Simulation summary

We ran r²SCAN molecular dynamics on the recoil ejection of ZnF from the surface of originally bare wurtzite ZnO(10-10) on which O has been replaced by 2 F at 0.7 per nm² (kick along the outward normal to the group ZnF as a whole with ligands that it shared with its neighbours, which has 2 Zn-O, 1 Zn-F and 1 F-Zn bonds to the surface and whose Zn lies 1.36 Å below the highest atom, 1.34 nm² cell at 0 K, one trajectory after a recoil of 8.314 eV) and found that its kinetic energy of ZnF along the surface normal at t = 13.54 fs is 7.13 eV, its kinetic energy of ZnF along the surface normal at t = 24.92 fs is 5.55 eV, its kinetic energy of ZnF along the surface normal at t = 40.88 fs is 3.71 eV, its kinetic energy of ZnF along the surface normal at t = 62.09 fs is 2.01 eV, its kinetic energy of ZnF along the surface normal at t = 88.87 fs is 0.97 eV and its kinetic energy of ZnF along the surface normal at t = 124.86 fs is 0.73 eV.